Computed values

Formula & Symmetry & Case & Theory & Remark & net magnetic moment μ [μB/atom] & measured \\
\hline
CrLiCs$_{2}$H$_{6}$ & P$\bar{3}$m1, trigonal & spins ferromagnetic & revTPSS & - & 0.3 & - \\
Pd6Mn5Fe & C2/m & - & PBEsol & not the ground state; doubtful: the run may have ended in a false, metastable or unconverged electronic or spin state & 2.0 & - \\
UPt2Sn & P63/mmc & +0.8% biaxial strain in the (0001) plane & PBEsol+SOC & doubtful & 0.1 & - \\
Al$_{2}$PtRh$_{2}$IrMn$_{2}$ & P$\bar{4}$m2, tetragonal & P-4m2 order with 67% unlike pairs & HSEsol & - & 1.2 & - \\
NiIn$_{2}$Co$_{5}$ & R3m, rhombohedral & +2% biaxial strain in the (10-10) plane, other dimensions held & PBEsol & - & 1.1 & - \\
V$_{4}$Se$_{7}$S & P3m1, trigonal & spins ferromagnetic & rSCAN & - & 0.4 & - \\
MnCrHf$_{2}$ & Fm$\bar{3}$m, cubic & -3% uniaxial strain along [111], other dimensions held & r2SCAN & - & 0.7 & - \\
Sn$_{4}$VS$_{8}$Se$_{2}$ & P3m1, trigonal & - & r²SCAN+rVV10 & - & 0.1 & - \\
ZnAgGd$_{2}$ & P4/mmm, tetragonal & +2% biaxial strain in the (001) plane, other dimensions held & HSE06 & - & 3.8 & - \\
Al$_{2}$Fe$_{9}$Si & P$\bar{3}$m1, trigonal & - & PBEsol & - & 1.7 & - \\
Co$_{7}$V & P$\bar{6}$m2, hexagonal & - & PBEsol+SOC & doubtful & 0.9 & - \\
B2 RhMn & - & - & PBEsol & - & 2.0 & - \\
C10H14N4NiO10 & P-1 & at 6 GPa & HSE06 & - & 0.1 & - \\
Pd$_{8}$PtCo$_{2}$ & C2/m, monoclinic & - & PBEsol & - & 0.6 & - \\
Cr$_{3}$Ti$_{3}$CN$_{5}$ & P3m1, trigonal & - & PBEsol & - & 0.5 & - \\
Cu$_{2}$PbSr$_{3}$O$_{6}$ & P1, triclinic & C2 order & optB88-vdW & doubtful & 0.0 & - \\
Co$_{7}$Nb$_{6}$ & R$\bar{3}$m, rhombohedral & on the lattice of Nb6Pd7 & HSE06 & - & 1.1 & - \\
Ni$_{3}$Pd$_{2}$Rh$_{3}$Fe$_{8}$ & Amm2, orthorhombic & - & r2SCAN & doubtful: it relaxed to a cell whose proportions differ from the given one's by over 8% & 1.9 & - \\
GdAsO$_{4}$ (gadolinium arsenate) & I4$_{1}$/a, tetragonal & - & PBEsol & - & 1.2 & - \\
Mn$_{4}$GeC$_{2}$As & P$\bar{6}$m2, hexagonal & - & HSE06 & - & 1.8 & - \\
AuCeOS & Cmme, orthorhombic & - & r2SCAN & - & 0.2 & - \\
MnFe2PtPd2 & C2/m & - & LDA & - & 1.7 & - \\
IrCs$_{4}$S$_{4}$ & C2/m, monoclinic & +3% uniaxial strain along [100] & PBEsol+SOC & not the ground state & 0.3 & - \\
magnetite (iron(II,III) oxide) & - & -1% uniaxial strain along [110] & PBEsol & - & 0.6 & unstrained Fe3O4 (magnetite, Fd-3m): saturation moment per atom = 0.586 μB (0 K) \\